Calculated properties

According to optPBE-vdW, ZnPd₅Ti₄ in P4/mmm, no. 123 has a density of electronic states g(E) within roughly 0.4 eV on either side of the Fermi level of 1.041 states/eV per atom. According to vdW-DF-cx, the (110) Pt₂Ta surface in Immm, no. 71 (11.4 Å thick film) (remark: doubtful: it includes the strain energy of another functional's geometry) has a specific surface energy of 2.52 J m-2. At the r2SCAN+SOC level, the (110) SnPt₄ surface in I4/m, no. 87 (8.9 Å thick film) shows a density of electronic states g(E) within roughly 0.2 eV on either side of the Fermi level of 0.726 states/eV per atom. According to DFT-r2SCAN, the (010) surface of AgCdInSe3 in Cm (8.5 Å film) has an ionisation energy of 5.80 eV. At the DFT-PBEsol level, the (101) AlFe₃V₂ surface in P4/mmm, no. 123 (10.8 Å thick film) shows an avg. NN distance r_NN of 2.349 angstrom, a slab thickness d between the centres of the outermost atoms of 9.692 angstrom and a minimum nearest-neighbour distance of 2.186 angstrom. According to DFT-r2SCAN, the (110) surface of HfAgCuIn in F-43m (11.5 Å film) has a specific surface energy of 1.32 J m-2. At the DFT-r2SCAN level, a scandium dopant on a hafnium site (ScHf) in TaHfB₄ in P6/mmm, no. 191 (1 of 4 replaced) shows an energy of substitution of -0.58 eV. At the r2SCAN+SOC level, the (001) InCu₄Pd₇ surface in P1̄, no. 2 (19.8 Å thick film) shows an E_vac − E_F of 4.89 eV. At the MACE-MPA-0 (machine-learned potential) level, the (10-10) surface of GaAl2C in P63/mmc (10.6 Å film) shows a specific surface energy of 1.17 J m-2. At the PBEsol+DMFT level, a neutral selenium vacancy (Vac(Se)) (6-fold site) in VMn₃Ag₃Se₈ in R3̄m, no. 166 (30-atom simulation cell) shows a largest screened d-shell local moment in the paramagnetic phase of 4.155 μB and a maximum short-time (τ = 0) d-shell moment of 4.239 μB. At the DFT-r2SCAN level, a neutral Au vacancy (site 2 of 3) in PtAu3 in C2/m (32-atom cell) shows a density of electronic states g(E) within roughly 0.4 eV on either side of the Fermi level of 0.317 states/eV per atom. According to DFT-r2SCAN, a gallium dopant on an aluminum site (GaAl) in AlZn₅Sr₆ in P2/m, no. 10 (1 of 4 replaced) has a density of electronic states g(E) within roughly 0.4 eV on either side of the Fermi level of 0.660 states/eV per atom.